Calculated properties

ordered Hf0.25Ti0.25Zr0.5O2 in P1, #1
functional: GGA-PBEsol
remark: doubtful: this method may have relaxed the cell to another structure than the given one
excess enthalpy over a mechanical mixture of Pc HfZrO4 and Pc TiZrO4: 13.44 meV/atom